Simulation summary

Crystal; Case; Method; Remark; Result
InGaZnO4 (amorphous); "O atom (bonded to 1 In, 2 Ga and 1 Zn; to 2 Ga and 1 Zn without the defect; 3.46 Å from the defect) at interstitial H (charge -1; as a hydroxyl; nearest metals Ga at 2.4 Å, Ga at 2.6 Å, Zn at 2.9 Å, In at 2.9 Å and Zn at 3.0 Å)"; r²SCAN; "not checked against measurements; a learned potential made the glass; it may ionize in a larger cell; metals trap two of the electrons, and in HSE06 such forms are almost never as stable as charge +1; includes a lasting rearrangement of the glass; without the cell's charged background, about 0.2 eV higher per unit of positive charge; with the core hole its sign may differ"; "initial-state O 1s binding-energy shift (relative to its element's mean in the defect-free film) 0.49 eV; initial-state O 1s binding-energy shift (relative to the same atom without the defect) 0.28 eV"
amorphous SiO2 with 4.1 OH per nm²; reaction O-H* + Hf(MeCp)2Me(OMe) → O-Hf(MeCp)2(OMe)* + CH4 (Hf(MeCp)2Me(OMe) = methoxo(methyl)bis(methylcyclopentadienyl)hafnium), 1.45 nm² cell; rev-vdW-DF2//r²SCAN+rVV10; "not checked against measurements; one patch of a glass that a learned potential made; the gaseous product is hardly bound there; the reference surface relaxed to a lower form; the slab has a lower form"; reaction energy (from the separated reactants to the adsorbed products) -2.60 eV